Q: What does LAK + Boltzmann transport with a constant mean free path give for MoSn2 in P6222 (r2SCAN structure) (remark: not checked against measurements)?
A: The [ρ(B) − ρ(0)]/ρ(0) (orbital, B ⊥ J, mean of three axes, Bλ = 100 T nm) is 2.4 %, the [ρ(B) − ρ(0)]/ρ(0) (orbital, B ⊥ J, mean of three axes, Bλ = 1000 T nm) is 75 %, the orbital LMR at B × MFP = 100 T nm (mean of three axes) is 0.98 % and the orbital LMR at B × MFP = 1000 T nm (mean of three axes) is 20 %.

Q: What does DFT (r2SCAN) give for cubic Cu in Fm3̄m (strained along the (111) plane normal, no lateral cell relaxation)?
A: The small-strain constrained modulus is 285 GPa.

Task: estimate the r2SCAN+rVV10 result for the band of the Si-H stretch of SiH bonded to three Si (2 modes per cell) at the reacting site after the step O-H* + MoO2Cl2 → O-MoO2Cl* + HCl on Si(100)-(2×1) surface made up of H–Si–Si–OH dimers with all OH groups on one side of the row (1.2 nm² surface cell) (remark: the product may have lower forms).
Answer: intensity-weighted ⟨ν̃_harm⟩ 2172 cm⁻¹, Morse-corrected vibrational frequency 2093 cm⁻¹ and harmonic frequency with H replaced by D 1562 cm⁻¹

Task: estimate the HSE06 ΔSCF on r2SCAN+rVV10 geometries result for a surface Ge atom (bonded to H, 2 Si and Ge; 1.6 Å below the surface's top heavy atom; one of 2 alike) of dimer-reconstructed Si₀.₅Ge₀.₅(100) bearing OH on Si and H on Ge in all dimers, in an alternating left-right pattern along the row (remark: one random arrangement of the alloy; a 3p hole stands in for the 3d one).
Answer: germanium 3d5/2 ionisation energy referred to the vacuum level and calibrated against one measured line 33.58 eV and Ge 3d5/2 BE shift from the substrate signal 0.16 eV

Q: What does HSE06 on r2SCAN geometries give for an O atom (bonded to 4 In; 2.89 Å from the defect) at an O vacancy holding one H (charge +1; as H on metal; the missing O was bonded to 3 In; nearest metals In at 2.2 Å, In at 2.2 Å, In at 2.3 Å, In at 3.8 Å and In at 3.8 Å) in amorphous In₂O₃ (a-In₂O₃) (remark: such values missed their lab check; a learned potential made the glass)?
A: The ¹⁷O C_Q is 1.65 MHz.

Task: estimate the transition-state theory with Eckart tunneling on PBE0-D3(BJ)//ωB97X-D3(BJ) result for the Nb((CH₃)₃CN)(N(CH₃)₂)3 + NH₃ → Nb((CH₃)₃CNH)(N(CH₃)₂)3(NH₂) addition channel in the gas phase (remark: not checked against measurements; may be far slower at low pressure).
Answer: log10 k at 100 °C (high-pressure limit, k in cm³ molecule⁻¹ s⁻¹) -22.8, log10 k at 200 °C (high-pressure limit, k in cm³ molecule⁻¹ s⁻¹) -21.0, log10 k at 300 °C (high-pressure limit, k in cm³ molecule⁻¹ s⁻¹) -19.6 and log10 k at 400 °C (high-pressure limit, k in cm³ molecule⁻¹ s⁻¹) -18.6

Task: estimate the PBE0-D3(BJ) result for gaseous Ga(nacnac) (nacnac: N,N'-dimethyl-2,4-pentanediiminato).
Answer: r(Ga-N) between the central atom and the ligand 2.043 Å, IAO atomic charge at the Ga centre 0.20 e and net Bader charge on the Ga center 0.59 e

Q: What does HSE06 on r2SCAN geometries give for a lattice Mo atom given an initial recoil energy in MoS₂ (2H polytype, bonded to 6 S, 150-atom cell at 0 K, at r2SCAN+rVV10's lattice, kicked about 3° off the line of one of its bonds, towards that neighbour, 3° from pointing at a bonded neighbour, 130° from the c axis, on a line that passes 0.1 Å from the S atom 2.4 Å ahead, one trajectory after a recoil of 17.2 eV) (remark: not checked against measurements)?
A: The stored defect energy after relaxation is 11.44 eV.

Task: estimate the r2SCAN+rVV10 result for a freestanding HfO₂ membrane with (1̄11) faces and 6 cation layers, derived from the monoclinic P21/c polymorph (bare, doped with 2 N for O and 1 O vacancy per 44 Å² cell, dopants in the outermost cation layer) (remark: not checked against measurements; the k-mesh can miss a band edge).
Answer: IE (dopant-side face) 5.90 eV, VBM depth below the far-side vacuum level 6.27 eV, EA (surface nearest the dopants) 2.37 eV, depth of the conduction band minimum below the vacuum level of the far face 2.74 eV and calculated energy band gap (counting any surface states) 3.53 eV

Task: estimate the r2SCAN+rVV10 result for Moᵢ in α-GeSe (remark: this charge state isn't settled).
Answer: nearest-neighbor Mo-Se distance (charge state +3) 2.53 Å, nearest-neighbor Mo-Ge distance (charge state +1) 2.50 Å, nearest-neighbor Mo-Ge distance (charge state 0) 2.54 Å, nearest-neighbor Mo-Se distance (charge state -3) 2.51 Å and nearest-neighbor Mo-Ge distance (charge state -4) 2.50 Å

Task: estimate the rev-vdW-DF2 result for the reaction Zn(C2H5)* + RuOF4* → Zn(C2H5)F* + RuOF3* on Ru(0001) (remark: this method puts whole depositions too far uphill).
Answer: reaction energy for separately adsorbed reactants and products -0.35 eV

Task: estimate the DFT (PBEsol) result for wurtzite-type Al₀.₇₅Sc₀.₂₅N containing Hf at 6.25% of cation sites and charge-balancing cation vacancies at 2.08% of cation sites ((0001) film, -2% biaxial strain, one Al₃₂Sc₁₂Hf₃N₄₈ SQS, single-domain) (remark: the same calculation in r2SCAN+rVV10 missed its lab check).
Answer: d33,f along the film normal 10.82 pm/V

Q: What does hybrid DFT (HSE06) give for F on O's site next to interstitial H in alpha-Al2O3 in R-3c (charge +1, spin 1/2, about C1 symmetry, nucleus: O with 4 Al at 1.86 to 1.98 Å and 1 H at 2.05 Å, 2.05 Å from the atom with the most spin) (remark: this charge is never the stable one)?
A: The smallest-magnitude principal value of the ¹⁷O hyperfine tensor is -21.0 MHz, the ¹⁷O principal hyperfine coupling constant (middle by magnitude) is -21.0 MHz, the principal component of A(¹⁷O) with the largest absolute value is -44.0 MHz and the core contribution to the ¹⁷O Fermi contact term is 5.61 MHz.

Task: estimate the PBE0-D3(BJ) result for the gas-phase reaction SiMe3(O2CH) → SiHMe3 + CO2 (remark: not checked against measurements).
Answer: ΔH(298 K) of reaction 83.3 kJ/mol and ΔS_rxn at 298 K and 1 bar 136 J/(mol K)

Q: What does optB86b-vdW on r2SCAN geometries give for Al_B in hexagonal TiB₂ in P6/mmm (rich limits from the elemental reference phases or the onset of spontaneous vacancy formation, neglecting secondary compound phases) (remark: not checked against measurements; may not be converged with the cell's size)?
A: The dissolution energy of Al from bulk Al (Ti-rich) is 2.93 eV and the dissolution energy of Al from bulk Al (B-rich) is 4.57 eV.

Task: estimate the LAK on r2SCAN geometries result for an H on metal at an O vacancy holding one H (charge +1) in amorphous Ga₂O₃ (a-Ga₂O₃) (remark: such values missed their lab check, which had only other elements; a learned potential made the glass; some sites include a lasting rearrangement of the glass).
Answer: arithmetic mean of the ²H C_Q magnitudes at 12 sites 0.076 MHz, min abs(C_Q) for ²H over 12 sites 0.053 MHz, max. absolute ²H QCC (C_Q, 12 sites) 0.088 MHz, standard deviation (1σ) of the magnitude of the ²H quadrupolar coupling constant C_Q over 12 sites 0.010 MHz, size of the quadrupole coupling C_Q of ²H (mean over the 4 sites where it's bonded to 1 Ga) 0.080 MHz and size of the quadrupole coupling C_Q of ²H (mean over the 7 sites where it's bonded to 2 Ga) 0.075 MHz

Task: estimate the r2SCAN ΔSCF on r2SCAN+rVV10 geometries result for an S atom (in C4H9S; bonded to C, and to 2 Ru of the surface) of reacted BuSH (split into C4H9S (on Ru) and H (on Ru)) on bare RuAl (110) substrate (at a coverage of 1.00/nm²) (remark: its lab check passed, but had no case like this; other products may be lower).
Answer: S 2p3/2 XPS peak position on a Fermi-referenced binding-energy scale calibrated with one measured line 162.27 eV

Q: What does scalar-relativistic r2SCAN give for an isolated Be⁰–F⁰ atom pair (lowest state found, E_int/Vnn, with Vnn the nuclear repulsion energy) (remark: not checked against measurements)?
A: The screening function φ(0.6 Å) is 0.0801, the screening function φ(0.7 Å) is 0.0481, the screening function φ(0.8 Å) is 0.0248, the screening function φ(0.9 Å) is 0.00880, the screening function φ(1 Å) is -0.00186 and the screening function φ(1.1 Å) is -0.00878.

Task: estimate the r2SCAN+rVV10 result for InMe3 adsorbed on hydroxylated bixbyite Y2O3(111), with 3.1 bridging OH per nm² (not dissociated, surface concentration 0.52E14 cm-2) (remark: not checked against measurements).
Answer: adsorption energy (negative if bound) -1.96 eV

Q: What does optB88-vdW//r2SCAN+rVV10 give for the reaction Hf(OtBu)4 → Hf(OtBu)3* + OtBu* (Hf(OtBu)4 = tetrakis(tert-butoxo)hafnium) on amorphous WO3 with 4.1 OH per nm² (a model of tungsten's native oxide) (1.46 nm² cell) (remark: not checked against measurements; one patch of a glass that a learned potential made)?
A: The reaction energy with the products still adsorbed, referenced to the separated reactants is -1.94 eV.

Task: estimate the r2SCAN+rVV10 result for SiH2(NEt2)2 adsorbed on amorphous Si3N4 with 4.3 NH2 and 4.3 NH per nm² (not dissociated, surface concentration 0.43E14 cm-2) (remark: one small patch, and a learned potential made the glass; the surface is metastable, as it has a lower form).
Answer: Bader charge on the adsorbate (net, positive for electron loss) 0.00 e and adsorption-induced change in vacuum level, ΔE_vac 0.08 eV

Q: What does DFT (r2SCAN) give for wurtzite AlN with Ca on 16.7% of the cation sites and Zr on 16.7% of the cation sites ((0001) film at -3% biaxial strain, one quasi-random Al32Ca8Zr8N48 cell) (remark: not checked against measurements)?
A: The vL along c at constant D is 8.80 km s⁻¹.

Task: estimate the DFT (r2SCAN) result for an O atom (bonded to 2 In and 1 Zn; 3.17 Å from the defect) at interstitial H (charge -1; as H on metal; nearest metals Zn at 1.7 Å, In at 2.0 Å, Zn at 2.7 Å, In at 2.8 Å and In at 3.2 Å) in indium zinc oxide (amorphous, 2 In per 1 Zn) (remark: not checked against measurements; a learned potential made the glass; usually not the lowest form at this charge; without the cell's charged background, about 0.2 eV higher per unit of positive charge; with the core hole its sign may differ).
Answer: initial-state ΔBE(O 1s) vs. the O mean in the defect-free film -0.17 eV and initial-state chemical shift of the O 1s XPS binding energy from the same atom's defect-free value 0.18 eV

Q: What does collision theory for hard spheres 5 Å across give for the gas-phase reaction SiCl(CH3)3 + Si(O)(OSiH3)2 → Si(CH3)3(OSiCl(OSiH3)2) (second reactant: a molecular model of a silanone, which is an Si=O; surface modeled: silica) (remark: not checked against measurements; no saddle was found, and the real rate may be far lower)?
A: The log10 rate constant (upper bound, cm3 molecule-1 s-1, 100 °C, high-P limit) is -9.5, the log10 rate constant (upper bound, cm3 molecule-1 s-1, 200 °C, high-P limit) is -9.5, the log10 rate constant (upper bound, cm3 molecule-1 s-1, 300 °C, high-P limit) is -9.5 and the log10 rate constant (upper bound, cm3 molecule-1 s-1, 400 °C, high-P limit) is -9.4.

Task: estimate the ωB97M-V//ωB97X-D3(BJ) result for the gas-phase dissociation Ta(NtBu)(NEt2) → Ta(NEt2) + NtBu (remark: not checked against measurements).
Answer: bond dissociation energy D_0 5.82 eV

Task: estimate the ωB97M-V/SMD//B3LYP-D4 result for the first transition state in the aqueous cleavage of the Ge-Si bond of GeH2(SiH3)-SiH3 (a cluster model of SiGe) by water (3 further explicit waters, in pure water, direct path with no adduct; at this point: Ge-O forms and Ge-Si breaks).
Answer: Ge-Si WBO (bond to leaving group) 0.11, partial charge on the central Ge from IAO population analysis 0.58 e, charge of the departing Si atom in the intrinsic atomic orbital basis -0.28 e and bond order (Wiberg) of the nascent Ge–O bond 0.51

Task: estimate the r2SCAN+rVV10 result for a slab model of the orthorhombic Pca21 Hf₀.₅Zr₀.₅O₂ (001) surface (free-standing, 6 cation layers) (adsorbed NH₂⁻/H⁺ pairs at 1 per 26 Å² (anion on the positive face, cation on the negative), alternately stacked Hf and Zr planes, polar direction parallel to c) (remark: not checked against measurements; rough, as the bare film leaves this phase).
Answer: total-energy change per pair of compensating surface charges, relative to the bare film, with NH₃ consumed (negative if favored) -0.892 eV

Q: What does TASK give for near-interfacial V_O in an amorphous Al₂O₃/InGa₃Zn₂O₈ bilayer, both layers amorphous (2.4 Å from interface 1 in a-InGa₃Zn₂O₈, coordinated by 2 Ga and 2 Zn) (remark: one site in one model; a metastable level in HSE06; includes a wider rearrangement of the stack; not converged with the cell's size; the same calculation in HSE06 missed its lab check)?
A: The E(+1/0) − EV, with EV of amorphous InGa₃Zn₂O₈ is 1.11 eV.

Task: estimate the RPBE on r2SCAN+rVV10 geometries result for one Sr atom on free-standing monolayer h-BN with a single B vacancy whose 3 rim atoms are replaced by O (remark: the same calculation in r2SCAN+rVV10 missed its lab check).
Answer: binding energy at the most stable site, relative to the free atom (positive = bound) -0.04 eV, transition-state energy relative to the isolated atom, for passage through the sheet 3.63 eV, energy relative to an adatom on the pristine sheet at its deepest site -0.09 eV and energy change from an adatom on the pristine sheet to the transition state for crossing the sheet 3.50 eV

Q: What does ωB97X-D3(BJ) give for gaseous Rh(CO)(N2)⁺ (triplet, cation of: carbonyl(dinitrogen)rhodium)?
A: The Rh–C distance is 1.993 Å, the Rh–N distance (center to ligand) is 2.135 Å and the θ_C-Rh-N is 180 deg.

Q: What does transition-state theory on r2SCAN+rVV10 give for the reaction [C5H7O2]* + Zr(NMe2)4 → NMe2* + [C5H7O2]Zr(NMe2)3* (Zr(NMe2)4 = tetrakis(dimethylamido)zirconium) at a full inhibitor layer of acetylacetone (enol) (bound by Hacac → C5H7O2* + ½ H2; 2.7 per nm²) on bare W(110) (1.48 nm² cell, gas at 10 Pa) (remark: not checked against measurements; a higher saddle may lie on the way; the product can fall back, so it assumes a further step that takes 1 s; with estimated vibrations)?
A: The base-10 logarithm of the per-site net rate in s⁻¹ at 150 °C, assuming no competing reactions is -32.5, the base-10 logarithm of the per-site net rate in s⁻¹ at 250 °C, assuming no competing reactions is -27.7 and the base-10 logarithm of the per-site net rate in s⁻¹ at 350 °C, assuming no competing reactions is -24.9.

Task: estimate the scalar-relativistic MP2 result for an isolated pair of neutral Ru and Ba atoms (lowest electronic state found, relative to the separate atoms) (remark: not checked against measurements).
Answer: V(r = 0.35 Å) 9069.1 eV, V(r = 0.4 Å) 6273.7 eV, V(r = 0.45 Å) 4531.7 eV, V(r = 0.5 Å) 3357.4 eV, V(r = 0.6 Å) 1900.0 eV and V(r = 0.7 Å) 1096.5 eV